The (100) face of Ba₂Pt₃O₈ (C2/m, #12) (terminated by Ba over 3 O, from the bulk band edges) was studied in r2SCAN meta-GGA (remark: The ionisation energy lies outside the usual range, so it may be wrong), where its ionisation energy equals 1.8 eV.
Within r2SCAN with HSE06 band edges, the point defect N_{Al} in ordered Sc₀.₁₂₅Al₀.₈₇₅N (Cm, #8) (2a site at (0.51, 0, 0.01)) is found to have a (2+/0) CTL above the VBM of 1.40 eV, a (2+/0) CTL below the CBM of 3.95 eV, a (0/−) CTL above the VBM of 2.75 eV, a (0/−) CTL below the CBM of 2.60 eV, a (3−/4−) CTL above the VBM of 5.06 eV and a (3−/4−) CTL below the CBM of 0.29 eV.
The point defect V_{O} in Sn₃O₄ (P4₂/mbc, #135) (at (x, y, z) = (0.33, 0.83, 0.25), Wyckoff 8g) was studied in DD-RSH-CAM, where its (−/2−) CTL above the VBM equals 2.62 eV and its (−/2−) CTL below the CBM equals 0.29 eV.
The (10-1) surface of AgPO3 (P21/c) (ending in O over Ag, PO2, O and P) was studied in r2SCAN meta-GGA, where its Δz of surface O (positive away from the slab center) equals 0.00 Å.